When an AbA CaC AcA-stacked MoSe2/MoSe2/WSe2 heterotrilayer (bottom layer first) (sites lettered from the bottom, anions in capitals, strained to a common lattice) is calculated with r2SCAN+rVV10 (remark: not checked against measurements), the electron transfer upward from layer 1 to layer 2 is -1.59 ×10¹² cm⁻² and the electron transfer upward from layer 2 to layer 3 is -0.95 ×10¹² cm⁻².